Relaxed structures from a DFT study of the gas-phase oxidative addition RhCl3 + GeH4 → RhH(GeH3)Cl3

They can include metastable forms and fragments. Learned potentials proposed many of the starting structures.

An intermediate (3 Cl, 1 Ge, 4 H and 1 Rh atoms, singlet), relaxed in ωB97X-D3(BJ):
9
pbc="F F F"
Rh 0.017 -1.427 0.267
Cl 0.837 -1.118 -1.745
Cl -0.438 -3.573 -0.006
Cl -2.075 -0.766 0.349
Ge 0.276 1.418 0.141
H -0.615 1.379 -1.081
H 1.699 1.896 -0.156
H -0.349 2.159 1.326
H 0.649 0.032 0.905
